Calculated properties

formula; symmetry; case; functional; remark; highest phonon wavenumber at q = 0 (without LO–TO splitting) [cm⁻¹]
Cd4ZnS5; I-4m2; -; r²SCAN; without LO-TO splitting; 304
Ba2AsTaO6; Fm-3m; -; MACE-MPA-0 (machine-learned potential); without LO-TO splitting; 719
NaLiPdF6; P312; -; SevenNet-0 (machine-learned potential); without LO-TO splitting; 550
K2Li4BiSb; Pmm2; -; GGA-PBEsol; without LO-TO splitting; 385
NiGaAl; F-43m; -; HISS; without LO-TO splitting; 289
CaCu4Tl; F-43m; -; HSE06; without LO-TO splitting; 222
Si7Ge9; P3m1; under uniaxial strain of +2.4% in the [0001] direction; PET-OMat-S (machine-learned potential); without LO-TO splitting; 462
Mo3RhPt2; P4/mmm; -; PET-OMat-S (machine-learned potential); without LO-TO splitting; 224